Calculated properties

| Crystal | Symmetry | System | Method | Remark | Result |
|---|---|---|---|---|---|
| orthorhombic Ga3Al2P3S3 | Pmm2 | - | r2SCAN meta-GGA | - | largest electro-optic tensor element r_ij 1.93 pm/V; maximum n³r 33.7 pm/V; maximum n³r/ε with ε along the applied field 3.51 pm/V |
| Chinese purple (BaCuSi2O6) | I4_1/acd | - | r2SCAN meta-GGA | - | mean on-site force constant Φ_ii of Ba 82 N/m; mean on-site force constant Φ_ii of Cu 245 N/m; mean on-site force constant Φ_ii of Si 737 N/m; mean on-site force constant Φ_ii of O 318 N/m |
| half-Heusler TiIrSb | F-43m | electrons | r2SCAN + SOC | The undoped crystal's own electrons and holes change the coefficient by 10 μV/K or more up to 10¹⁹ per cm³ at 900 K, and the second set's often at heavier doping and lower temperature too. Those values hang on the gap, and on giving electrons and holes the same relaxation time. HSE06 gives these bands a gap of 1.59 eV | maximum power factor divided by relaxation time at 300 K with a Seebeck coefficient magnitude of at least 100 μV/K 11 ×10¹⁰ W/(m K² s) |
| hexagonal YCuIn | P-62m | - | r2SCAN meta-GGA | - | root-mean-square displacement of Y along one axis at 0 K 0.040 Å; root-mean-square displacement of Cu along one axis at 0 K 0.047 Å; root-mean-square displacement of In along one axis at 0 K 0.039 Å |